DFT results

| compound | space group | case | method | remark | result |
|---|---|---|---|---|---|
| Fe3Co2 (010) | No. 69 | 3.9 Å thick layer | PBEsol | - | spin polarization P close to the Fermi level -58.64 %; maximum spin magnetic moment on a single atom 2.650 μ_B |
| Fe5Co4Ni | No. 65 | manganese-for-iron substitution (next to 4 Co and 4 Ni), 10% Mn-doped | PBEsol | - | spin polarization P close to the Fermi level -58.62 %; net spin magnetization integrated over the cell 42.86 μ_B; maximum spin magnetic moment on a single atom 3.100 μ_B |
| CoNiB | Ima2 | (010) surface, 9.8 Å film | PBEsol | doubtful | spin polarization P close to the Fermi level -17.18 % |
| bcc Fe (111) | No. 229 | 4.9 Å thick layer | PBE | - | spin polarization P close to the Fermi level -34.86 %; maximum spin magnetic moment on a single atom 2.809 μ_B |
| Fe3Co (010) | No. 65 | 4.0 Å thick layer | PBEsol | - | spin polarization P close to the Fermi level -50.22 %; maximum spin magnetic moment on a single atom 2.648 μ_B |
| ordered LiFeP0.5Sb0.5 | No. 99 | - | PBE | - | spin polarization P close to the Fermi level -32.53 %; maximum spin magnetic moment on a single atom 0.429 μ_B |
| B2 CoTi | No. 221 | - | PBE | - | spin polarization P close to the Fermi level 44.05 %; maximum spin magnetic moment on a single atom 0.965 μ_B |
| RuPtCoAl3 | No. 99 | nickel-for-ruthenium substitution, on 1 of 4 sublattice sites | PBEsol | doubtful: the average over energy may be far from the value at the Fermi level itself, and can even change the other way | spin polarization P close to the Fermi level 3.96 % |